Task: estimate the MACE-MPA-0 (machine-learned potential) result for Pb5Zn2Se2Te5 (space group No. 160).
Answer: formation energy -0.4 eV/atom

Task: estimate the PET-MAD-S 1.6 (machine-learned potential) result for Ti3MoC3N (space group No. 160) (-2.25% equibiaxial strain in (10-10)).
Answer: atomic volume 10 Å3/atom